First-principles data

monoclinic HfSnSSe<sub>3</sub> (Pm) by rVV10 -> calculated E<sub>gap</sub> 0.00 eV
orthorhombic K<sub>2</sub>TlPO<sub>4</sub> (Imm2) by HSE06 -> calculated E<sub>gap</sub> 5.03 eV
triclinic NaAuPbTe<sub>2</sub> (P-1), Ag<sub>Pb</sub>, 1 in every 6 substituted by r2SCAN -> calculated largest energy gap near the Fermi level 1.476 eV, calculated HOMO-LUMO energy gap ΔE<sub>HL</sub> 0.000 eV
tetragonal TiCoNiZn (I-4m2) by PBEsol -> V/N 11.9 Å³ per atom
(101) tetragonal MoCo<sub>3</sub>Al<sub>2</sub> surface (P4/mmm), 10.5 Å slab by v2-sregTM -> DOS near E<sub>F</sub> (about ±0.2 eV) 0.699 states/eV per atom
(10-10) hexagonal Sc<sub>3</sub>Cu<sub>3</sub>SiGe<sub>2</sub> surface (P-62m), 5.6 Å slab by r2SCAN -> WF 3.32 eV
orthorhombic W<sub>6</sub>Mo (Fmmm), Ta<sub>Mo</sub>, 25% Ta substitution by r2SCAN -> DOS near E<sub>F</sub> (about ±0.4 eV) 0.415 states/eV per atom
(010) orthorhombic ZrMnP surface (Pnma), 7.2 Å slab by PBEsol -> surface formation energy 2.50 J m⁻²
(11-20) rhombohedral InGa<sub>4</sub>NAs<sub>4</sub> surface (R3m), 5.9 Å slab by LDA -> electron affinity (EA) 4.63 eV
monoclinic In<sub>2</sub>Al<sub>3</sub>P<sub>4</sub>Sb (Cm) by HSE06 -> V/N 23.9 Å³ per atom
Mn2Ga2Se5, Si substituting for Ga in a sheet, 12.5% Si by HSE06 (remark: not the ground state) -> WF 3.72 eV
tetragonal Ti<sub>2</sub>RhPtCu<sub>2</sub>Al<sub>2</sub> (P-4m2), v<sub>Pt</sub><sup>×</sup>, simulation box of 32 atoms by v2-sregTM -> DOS near E<sub>F</sub> (about ±0.4 eV) 0.616 states/eV per atom
tetragonal PtNiGe (P4/nmm), Ni<sub>Ge</sub><sup>×</sup>, simulation box of 24 atoms by PBEsol -> average outward displacement of the defect's nearest neighbors -0.002 Å, maximum host-atom displacement Δr<sub>max</sub> 0.125 Å
Cu3Au-type Pd<sub>3</sub>Sn, Zr<sub>Pd</sub>, 1 in every 24 substituted by r2SCAN -> lattice constant a 4.029 Å, average bond length at the dopant site (12 nearest neighbors) 2.874 Å, relative variation of the volume per atom 1.526 %
Zn6Se5Te (P31m), (10-10) surface, 6.0 Å film by LDA -> ionisation energy 6.00 eV
(001) orthorhombic Ta<sub>2</sub>NbW<sub>3</sub>Mo<sub>6</sub> surface (Immm), 20.1 Å slab by r2SCAN -> DOS near E<sub>F</sub> (about ±0.2 eV) 0.555 states/eV per atom
hexagonal MgZr<sub>3</sub>C<sub>2</sub> (P6<sub>3</sub>/mmc), N<sub>C</sub>, 1 in every 12 substituted by LDA -> DOS near E<sub>F</sub> (about ±0.4 eV) 0.575 states/eV per atom
rhombohedral RhPt<sub>3</sub> (R-3m) by r2SCAN -> V/N 14.9 Å³ per atom
rhombohedral HfPd<sub>4</sub>Al<sub>3</sub> (R-3m), Nb<sub>Hf</sub>, 1 in every 4 substituted by BEEF-vdW -> substitution energy 1.32 eV
Nb5PdSe8 (P1), close pair by PBEsol -> DOS near E<sub>F</sub> (about ±0.4 eV) 0.464 states/eV per atom, pair interaction energy E<sub>int</sub> (negative values indicate attraction) 0.098 eV
Sc2Te5S (Cm) by LDA -> calculated E<sub>gap</sub> 0.00 eV
(100) tetragonal LaPtGa<sub>3</sub> surface (I4mm), 10.8 Å slab by PBEsol -> DOS near E<sub>F</sub> (about ±0.2 eV) 0.590 states/eV per atom
tetragonal AgTaN<sub>2</sub> (I-42d) by r2SCAN -> CBM effective mass 0.42 m0
triclinic Ni<sub>3</sub>Fe<sub>2</sub>Co (P1) by EAM (force field) -> V/N 11.2 Å³ per atom
Y3ZnAl2 (P4/mmm), Si substituting for Al, 1 in 8 by PBEsol -> DOS near E<sub>F</sub> (about ±0.4 eV) 0.558 states/eV per atom
tetragonal TiW<sub>4</sub>Si<sub>10</sub> (I4/mmm) by PBEsol -> formation energy -0.47 eV/atom
(100) tetragonal In<sub>4</sub>GaAs<sub>2</sub>Sb<sub>3</sub> surface (I-4m2), 8.9 Å slab by HSE06 -> calculated E<sub>gap</sub> 1.03 eV
CuAgZnSiSe2Te2 (C2) by r2SCAN -> mixing energy relative to Cu<sub>2</sub>ZnSiSe<sub>2</sub>Te<sub>2</sub> and Ag<sub>2</sub>ZnSiSe<sub>2</sub>Te<sub>2</sub> in the Fmm2 structure 5.719 meV/atom
Zr3N2 (R3m) by LDA (remark: doubtful: it includes the strain energy of another functional's geometry) -> formation energy -1.69 eV/atom
tetragonal Sc<sub>2</sub>AsSe (P4/mmm), Ar<sub>i</sub><sup>×</sup>, simulation box of 32 atoms by PBEsol -> DOS near E<sub>F</sub> (about ±0.4 eV) 0.399 states/eV per atom
Ta<sub>8</sub>Zn, (110)-oriented film, ca. 14 Å thick, outermost tantalum exchanged for niobium by HSE06 -> DOS near E<sub>F</sub> (about ±0.2 eV) 0.726 states/eV per atom
trigonal LiMn<sub>3</sub>S<sub>4</sub>F<sub>2</sub> (P-3m1), Cl<sub>S</sub> (3-fold site), 1 in every 12 substituted by HSE06 (remark: doubtful: it includes the strain energy of another functional's geometry) -> substitution energy -0.68 eV